Simulation summary

crystal  case  functional  remark  reactive adsorption energy from the gas (negative if exothermic) [eV]
MoO$_2$Cl$_2$ adsorbate on the (110) face of fluorinated rutile GeO$_2$, 5.6 terminal F/nm² and 5.6 bridging F/nm²  coverage 0.93 per nm², reacted: MoO2FCl2 (with F from the surface, on Ge)  RPBE-D3//r2SCAN+rVV10  not checked against measurements; depends on the slab's thickness; other products may be lower  -0.24
SiH$_2$Cl$_2$ on fluorinated anatase TiO$_2$(001) with on-top F at 4.7 nm⁻²  coverage 0.78 per nm², reacted: split into SiH2Cl (on O and Ti) and Cl (on Ti), 1 Si-Cl bond opened  rev-vdW-DF2//r2SCAN+rVV10  not checked against measurements; the real surface's reconstruction is left out; other products may be lower  -0.62
CO$_2$ adsorbed on Si(100)-(2×1) with one NH$_2$ and one H per dimer, all NH$_2$ on the same side of the row  coverage 0.85 per nm², reacted: 1 of its O on 1 Si, its C on 1 Si, inserted into a surface bond, and in the surface 1 Si-Si bond opened  rev-vdW-DF2//r2SCAN+rVV10  not checked against measurements; other products may be lower  -0.65
AlEt3 adsorbed on hydroxylated wurtzite ZnO(0001), with 5.6 bridging OH per nm²  coverage 0.92 per nm², reacted: split into AlC4H10 (on O) and C2H5 (on Zn), 1 Al-C bond opened  ωB97M-V//r2SCAN+rVV10  not checked against measurements; the slab has an unscreened polarization field; counts from the monomer, though the vapour can be largely dimers; other products may be lower  -3.52
SiH$_3$(NiPr$_2$)/GaN(10-10), clean surface  coverage 1.01 per nm², reacted: split into SiC6H16N (on Ga and N) and H (on Ga), 1 Si-H bond opened  rev-vdW-DF2//r2SCAN+rVV10  not checked against measurements; other products may be lower  -2.89
atomic N adsorbed on AlN(10-10), with one NH2 on each top Al and one H on each top N  coverage 1.08 per nm², reacted: N2H2 (with NH2 from the surface, on Al)  RPBE-D3//r2SCAN+rVV10  not checked against measurements; other products may be lower  -2.67
ZnEt2 adsorbed on bare monoclinic WO3(001)  coverage 0.92 per nm², reacted: split into ZnC2H5 (on O) and C2H5 (on O), 1 Zn-C bond opened  r2SCAN+rVV10  not checked against measurements; electrons probably enter the slab's conduction band, so it's sensitive to the cell and method; other products may be lower  -2.07
clean monoclinic ZrO$_2$(001) substrate after HBr adsorption  coverage 0.93 per nm², reacted: split into Br (on Zr) and H (on O), 1 Br-H bond opened  rev-vdW-DF2//r2SCAN+rVV10  not checked against measurements; the surface is metastable, as it has a lower form  -2.59
CF2 adsorbed on α-quartz SiO2(10-10) with 7.6 vicinal silanols per nm²  coverage 0.76 per nm², reacted: CHOF2 (with OH from the surface, on Si)  HSE06-D3//r2SCAN+rVV10  the same calculation in r2SCAN+rVV10 missed its lab check; other products may be lower  -1.18
AsH$_3$ adsorbate on a bare β-Si$_3$N$_4$(0001) slab  coverage 0.67 per nm², reacted: split into AsH (on N and Si), H (on Si) and H (on N), 2 As-H bonds opened  r2SCAN+rVV10  not checked against measurements; the surface is metastable, as it has a lower form; other products may be lower  -3.67
H2O2 adsorbed on bare hexagonal La2O3(0001)  coverage 0.83 per nm², reacted: split into 2 × OH (on La), 1 O-O bond opened  RPBE-D3//r2SCAN+rVV10  other products may be lower  -1.36
HfCp(NMe2)3 adsorbed on hydroxylated monoclinic HfO2(001), with 7.6 bridging OH per nm²  coverage 0.95 per nm², reacted: HfC11H24N3 (with H from the surface, on Hf and O)  HSE06-D3//r2SCAN+rVV10  not checked against measurements; other products may be lower  -1.92
RuO$_4$ on clean Si$_{0.5}$Ge$_{0.5}$(100)-p(2×2) with buckled dimers  coverage 0.82 per nm², reacted: split into RuO (on Ge and Si), 2 × O (on Ge and Si) and O (on Si), 3 Ru-O bonds opened  RPBE-D3//r2SCAN+rVV10  the same calculation in r2SCAN+rVV10 missed its lab check; one random arrangement of the alloy; other products may be lower  -5.69
atomic N adsorbed on hydroxylated α-Al2O3(1-102), with 4.1 terminal OH and 4.1 bridging OH per nm²  coverage 0.82 per nm², reacted: NH (with H from the surface, on Al and O)  RPBE-D3//r2SCAN+rVV10  not checked against measurements; other products may be lower  -2.57
O$_3$/GaSb(110), clean surface  coverage 0.63 per nm², reacted: split into 3 × O (on Ga and Sb), 2 O-O bonds opened  HSE06-D3//r2SCAN+rVV10  the same calculation in r2SCAN+rVV10 missed its lab check; other products may be lower  -7.52
Si2Cl6 adsorbed on fluorinated bixbyite Y2O3(111), with 3.1 bridging F per nm²  coverage 0.52 per nm², reacted: split into Si2Cl5 (on O and Y) and Cl (on Y), 1 Si-Cl bond opened  HSE06-D3//r2SCAN+rVV10  not checked against measurements; other products may be lower  -5.00